Calculated properties

Calculations on Cl-covered InP(110) at a coverage of 12.2 Cl atoms/nm², starting from the clean surface (surface unit cell of 1.47 nm²) with r2SCAN+rVV10 (remark: a rebuilt layer, which a real surface needn't reach; from a provisional projection) yield an initial-state average ICOHP of the back bonds to P left unbroken, for surface In that gains 1 added Cl neighbours of -4.35 eV and a final-state average ICOHP of the unbroken back bonds to P of surface In atoms having 1 added Cl neighbours of -4.63 eV.